Within r²SCAN+rVV10, the reaction GaCH3(g) + H* → GaH(CH3)* (insertion in a surface bond) at a surface P atom on H-covered InP(001)-2×2 (one H on each dimer, 1.39 nm² cell) is found to have a d(Ga-P) of the new bond, product of 2.43 Å and a d(Ga-H) of the new bond, product of 1.55 Å.